Computed values

We ran SOGGA on hexagonal LiB (P6_3/mmc) (lattice fixed to that of IrB) (remark: without LO-TO splitting) and found that its highest Γ-point phonon frequency is 606 cm-1. We ran PET-OMat-S (machine-learned potential) on rhombohedral ScLuB2O6 (R-3) (+0.5% [0001] uniaxial strain) (remark: without LO-TO splitting) and found that its highest Γ-point phonon frequency is 1199 cm-1.